At the r2SCAN+U+rVV10 level, Ti7Br16 [P21/c] shows a formation energy of -1.44 eV per atom.

At the r2SCAN+rVV10 level, Zr4TiTe8 [R-3m] shows a mean Bader basin volume (Zr) of 15.4 Å³, a mean Bader basin volume (Ti) of 12.4 Å³ and a mean Bader basin volume (Te) of 37.2 Å³.